Simulation summary

According to DFT (r2SCAN), Be2SeS [Pna21] has a density of 3.38 g/cm³, an energy above competing phases of 16 meV/atom and a cohesive energy of 4.33 eV/atom.
At the DFT (r2SCAN) level, Ni2ZnAl [Fm-3m] shows a density of 7.48 g/cm³, an energy above competing phases of 7 meV/atom, a cohesive energy of 4.04 eV/atom and a states at Fermi level of 0.50 per eV per atom.
At the r²SCAN+rVV10 level, (NO)(B2F7) [P1] shows a density of 2.32 g/cm³, an energy above competing phases of 8 meV/atom and a cohesive energy of 4.81 eV/atom.
According to r²SCAN+U, Sc3VO6 [R-3] has a density of 4.07 g/cm³ and an energy above competing phases of 3 meV/atom.